| Formula | Symmetry | System | Theory | WF [eV] | experiment |
|---|---|---|---|---|---|
| Al4 Ir3 Mn1(010) surface | Pmmm | MnIrAl2-terminated, with Ir2Al2 beneath | DFT-r2SCAN | 4.71 | - |
| O11 Sr1 V6(10-11) surface | P63/mmc | terminated by 3 O (out of 4 O), with V and VO4 beneath | DFT-r2SCAN | 4.66 | - |
| Cu2 Sc2 Zn3(20-1) surface | C2/m | terminated by a half-occupied layer of Sc, with Sc beneath | DFT-r2SCAN | 2.92 | - |
| Al12 Ru4 Y3(10-10) surface | P63/mmc | terminated by 4 Al, with Y beneath | DFT-r2SCAN | 4.05 | - |
| Al5 Ca2 Cu5(010) surface | Pmmm | terminated by a half-occupied layer of Al, with CaCu3 beneath | DFT-r2SCAN | 3.98 | - |
| TiMnFeGe | F-43m | (111) surface, ending in Ti over Fe | DFT-r2SCAN | 3.58 | - |
| rock-salt LaS | Fm-3m | (110) surface, ending in half a plane of LaS over LaS | r2SCAN+rVV10 | 2.00 | LaS (phase not stated): work function 3.73 eV (1500 K, thermionic emission) |
| Ta5B2P | I4/mcm | (110) surface, ending in 2 Ta over B | DFT-r2SCAN | 3.40 | - |